| formula | case | method | largest spin moment on one atom [μB] | energy relative to the unstrained cell [meV/atom] | uniaxial stress, positive in tension [GPa] |
|---|---|---|---|---|---|
| zircon GdVO4 | uniaxial strain ε = -1.6% along [001] | PBEsol | 6.783 | 3.059 | -4.375 |